First-principles data

According to HSE06 hybrid DFT, rhombohedral Mn-Ru-Ga compound MnRu2Ga (space group R-3m) has a DOS near E_F (about ±0.4 eV) of 0.492 states/eV per atom and a highest spin magnetic moment among all atomic sites of 3.699 μB.